{"formula": "bare tungsten(110) versus amorphous HfO2, OH coverage 6.7 nm⁻²", "case": "initial uptake of tetrakis(dimethylamido)hafnium after the inhibitor C6H6 (100 Pa; a full layer wherever it stays), precursor gas at 10 Pa", "xc": "transition-state theory on rev-vdW-DF2//r2SCAN+rVV10 (no better than guessing on published processes)", "remark": "this method missed its lab check on sticking probabilities; first steps on ideal surfaces, not a film's selectivity; one patch of a glass that a learned potential made; this approach missed its lab check on selectivity; uptake on W(110) is rough", "orders of magnitude by which uptake on W(110) is faster than on HfO2 at 150 °C": -18.4, "orders of magnitude by which uptake on W(110) is faster than on HfO2 at 250 °C": -16.9, "orders of magnitude by which uptake on W(110) is faster than on HfO2 at 350 °C": -15.7}